Calculated properties

keithconnite (Pd20Te7), point defect Cd_Pd (site 3 of 4), 1 in every 20 substituted / HSE06 hybrid DFT / substitution energy E_sub 0.3 eV
rhombohedral Pd3AuSn2Sb6 in R-3 / PET-OMAD-S (machine-learned potential) / lowest zone-center optical phonon frequency (negative if imaginary) 48.13 cm-1
rhombohedral Ca4Au2Ge in R-3m / r2SCAN+SOC / electronic DOS in a window of about ±0.4 eV centered on the Fermi energy 0.378 states/eV per atom
orthorhombic ordered SnS0.5Te0.5 (010) in Pmc21, 13.8 Å thick film / vdW-DF3-opt1 / electron affinity 4.4 eV
tetragonal PtNi2Ga (100) in I-4m2, 3.7 Å thick film / HISS / E_vac − E_F 5.0 eV
tetragonal ordered ZnS0.2Se0.4Te0.4 (100) in I-4m2, 4.1 Å thick film / HISS+SOC / ionization potential 5.9 eV
monoclinic MgSc4AgZn2 in C2/m / r2SCAN meta-GGA / calculated band gap 0.0 eV
tetragonal Cs2TeI4 in I4/mmm, point defect Sb_Te, 1 in every 4 substituted / r2SCAN meta-GGA / substitution energy E_sub 0.0 eV